r²SCAN+rVV10 run on amorphous Li2O-doped SiO2 (11.7 mol% Li2O) (remark: a learned potential made the glass) finished: mean Born charge of Li = 1.05 e, mean Born charge of O = -1.61 e, mean Born charge of Si = 3.16 e
r²SCAN+rVV10 run on amorphous Ge31Sb22Se47 (remark: a learned potential made the glass) finished: mean Born charge of Ge = 1.89 e, mean Born charge of Sb = 1.75 e, mean Born charge of Se = -2.09 e
r²SCAN+rVV10 run on amorphous Al0.46Ba0.2Mg0.19Si0.15O1.07N0.2 (remark: a learned potential made the glass) finished: mean Born charge of Al = 2.54 e, mean Born charge of Ba = 2.65 e, mean Born charge of Mg = 1.97 e, mean Born charge of N = -2.17 e, mean Born charge of O = -1.93 e, mean Born charge of Si = 2.95 e
r²SCAN+rVV10 run on amorphous ZrO2-HfO2-Y2O3-TiO2 (molar ratio 36.9:30.2:11.7:21.2) (remark: a learned potential made the glass) finished: mean Born charge of Hf = 5.03 e, mean Born charge of O = -2.52 e, mean Born charge of Ti = 4.71 e, mean Born charge of Y = 3.97 e, mean Born charge of Zr = 5.12 e
r²SCAN+rVV10 run on amorphous HfO2-SrO (molar ratio 58:42) (remark: a learned potential made the glass) finished: mean Born charge of Hf = 4.55 e, mean Born charge of O = -2.34 e, mean Born charge of Sr = 2.53 e
r²SCAN+rVV10 run on amorphous Al68Hf19Si13 oxide (remark: a learned potential made the glass) finished: mean Born charge of Al = 2.82 e, mean Born charge of Hf = 4.46 e, mean Born charge of O = -1.92 e, mean Born charge of Si = 3.24 e
r²SCAN+rVV10 run on amorphous Ge48Se32Te20 (remark: a learned potential made the glass) finished: mean Born charge of Ge = 2.16 e, mean Born charge of Se = -2.14 e, mean Born charge of Te = -1.75 e
r²SCAN+rVV10 run on amorphous TiO2-Nb2O5 (molar ratio 83:17) (remark: a learned potential made the glass) finished: mean Born charge of Nb = 6.36 e, mean Born charge of O = -2.66 e, mean Born charge of Ti = 5.41 e
r²SCAN+rVV10 run on amorphous Hf0.59Zr0.41O2 (remark: a learned potential made the glass) finished: mean Born charge of Hf = 5.07 e, mean Born charge of O = -2.54 e, mean Born charge of Zr = 5.09 e
r²SCAN+rVV10 run on amorphous In2O3-Al2O3-Ga2O3-SnO2 (molar ratio 61.7:15:10.3:13.1) (remark: a learned potential made the glass) finished: mean Born charge of Al = 2.80 e, mean Born charge of Ga = 2.95 e, mean Born charge of In = 3.22 e, mean Born charge of O = -2.07 e, mean Born charge of Sn = 3.95 e
r²SCAN+rVV10 run on amorphous S50Si36Ge14 (remark: a learned potential made the glass) finished: mean Born charge of Ge = 0.90 e, mean Born charge of S = -1.53 e, mean Born charge of Si = 1.82 e
r²SCAN+rVV10 run on amorphous Hf0.8Lu0.2O0.76N0.76 (remark: a learned potential made the glass) finished: mean Born charge of Hf = 4.76 e, mean Born charge of Lu = 3.83 e, mean Born charge of N = -3.31 e, mean Born charge of O = -2.71 e
r²SCAN+rVV10 run on amorphous Se66Ge20Sb14 (remark: a learned potential made the glass) finished: mean Born charge of Ge = 2.43 e, mean Born charge of Sb = 2.70 e, mean Born charge of Se = -1.31 e
r²SCAN+rVV10 run on amorphous BaO-doped SiO2 (10 mol% BaO) (remark: a learned potential made the glass) finished: mean Born charge of Ba = 2.56 e, mean Born charge of O = -1.65 e, mean Born charge of Si = 3.19 e
r²SCAN+rVV10 run on amorphous SnO2-GeO2-In2O3-ZnO (molar ratio 65.6:16.9:5.8:11.6) (remark: a learned potential made the glass) finished: mean Born charge of Ge = 3.61 e, mean Born charge of In = 3.41 e, mean Born charge of O = -2.03 e, mean Born charge of Sn = 4.08 e, mean Born charge of Zn = 2.26 e
r²SCAN+rVV10 run on amorphous HfO2-SrO-La2O3 (molar ratio 55.1:36.8:8.1) (remark: a learned potential made the glass) finished: mean Born charge of Hf = 4.59 e, mean Born charge of La = 4.04 e, mean Born charge of O = -2.41 e, mean Born charge of Sr = 2.53 e
r²SCAN+rVV10 run on amorphous In2O3-Ga2O3-MgO (molar ratio 49.2:20.3:30.5) (remark: a learned potential made the glass) finished: mean Born charge of Ga = 2.92 e, mean Born charge of In = 3.20 e, mean Born charge of Mg = 2.09 e, mean Born charge of O = -2.08 e
r²SCAN+rVV10 run on amorphous Hf67Y33 oxynitride with 28% N (remark: a learned potential made the glass) finished: mean Born charge of Hf = 4.72 e, mean Born charge of N = -3.18 e, mean Born charge of O = -2.59 e, mean Born charge of Y = 3.88 e
r²SCAN+rVV10 run on amorphous Y2O3-doped Ta2O5 (23 mol% Y2O3) (remark: a learned potential made the glass) finished: mean Born charge of O = -2.43 e, mean Born charge of Ta = 5.95 e, mean Born charge of Y = 4.16 e
r²SCAN+rVV10 run on amorphous P2O5-doped SiO2 (4.2 mol% P2O5) (remark: a learned potential made the glass) finished: mean Born charge of O = -1.56 e, mean Born charge of P = 3.15 e, mean Born charge of Si = 3.21 e
r²SCAN+rVV10 run on amorphous In2O3-HfO2 (molar ratio 53.8:46.2) (remark: a learned potential made the glass) finished: mean Born charge of Hf = 4.91 e, mean Born charge of In = 3.33 e, mean Born charge of O = -2.30 e
r²SCAN+rVV10 run on amorphous Se60Ge23Ga17 (remark: a learned potential made the glass) finished: mean Born charge of Ga = 2.47 e, mean Born charge of Ge = 2.37 e, mean Born charge of Se = -1.61 e
r²SCAN+rVV10 run on amorphous Hf80Ba20 oxide (remark: a learned potential made the glass) finished: mean Born charge of Ba = 2.84 e, mean Born charge of Hf = 4.79 e, mean Born charge of O = -2.44 e
r²SCAN+rVV10 run on amorphous Bi2O3-Ga2O3-PbO (molar ratio 61.8:20:18.2) (remark: a learned potential made the glass) finished: mean Born charge of Bi = 3.76 e, mean Born charge of Ga = 2.96 e, mean Born charge of O = -2.41 e, mean Born charge of Pb = 2.90 e